Calculations on the point defect I(Cl) in a sheet of HfS2Cl2 (sublattice concentration 1/12) with DFT-LDA (remark: doubtful) yield an ionization energy of 6.08 eV.

With HSE06 hybrid DFT, we obtain for a neutral Ga vacancy (next to 1 In, 2 Se and 1 Te) in a sheet of In2GaTeSe2 (36-atom cell, from the pure elements) (remark: doubtful: it includes the strain energy of another functional's geometry) an energy of formation of 2.34 eV.

With HSE06 hybrid DFT, we obtain for an ultrathin sheet of Pb2CdO2Cl2 (space group C2/m) (2-layer stack) an ionization energy of 6.44 eV.

With optPBE-vdW, we obtain for the (110) surface of PuSb2 (space group Cmce) (8.6 Å film) an electronic density of states near the Fermi level (within about 0.4 eV) of 2.242 states/eV per atom, a DOS spin polarization near E_F of 85.40 % and a highest spin magnetic moment among all atomic sites of 5.270 μ_B.

Calculations on TiCoAl (space group Cmcm) with SevenNet-0 (machine-learned potential) yield a formation energy from the elements of -0.65 eV per atom.

With SevenNet-l3i5 (machine-learned potential), we obtain for the point defect Hf(Sr) in SrCa2Cu2 (space group P4/mbm) (sublattice concentration 1/6) a substitutional energy of 1.19 eV.

With r2SCAN0, we obtain for CaAl2SiO6 (space group Cc) a calculated largest energy gap near the Fermi level of 8.026 eV and a calculated energy gap between occupied and unoccupied states of 8.026 eV.

With HSE06 hybrid DFT, we obtain for the point defect Va(H)^× in Ba2SeH2 (space group P-3m1) (30 atoms/cell) a calculated largest energy gap near the Fermi level of 2.360 eV, a calculated energy gap between occupied and unoccupied states of 0.394 eV, a total spin magnetic moment of the cell of 1 μ_B and a highest spin magnetic moment among all atomic sites of 0.039 μ_B.

Calculations on Se substituting for Cl (next to 3 K, 1 Rb and 2 Tl) in RbK2TlCl4 (space group P2/m) (1 in 16) with HSE06 hybrid DFT yield a unit cell dimension a of 7.939 angstrom, a cell parameter along the b axis of 4.558 angstrom, a c of 7.969 angstrom, a mean distance between the dopant and its 6 nearest neighbours of 3.291 angstrom and a lattice volume change on a per-atom basis of 0.575 %.

With r2SCAN+SOC, we obtain for the point defect N(i)^× in YPdAl5 (space group P4/mmm) (28-atom cell, chemical potentials of the pure elements) an energy of formation of -0.94 eV.

With OFR2, we obtain for the point defect Va(P)^× (next to 2 Al and 2 In) in In2Al2N3P (space group Pm) (32-atom cell, chemical potentials of the pure elements) (remark: doubtful: it includes the strain energy of another functional's geometry) an energy of formation of 0.93 eV.

Calculations on the (0001) surface of Au2Sb (space group P63/mmc) (17.1 Å film) with DFT-LDA yield an electronic density of states near the Fermi level (within about 0.2 eV) of 0.478 states/eV per atom.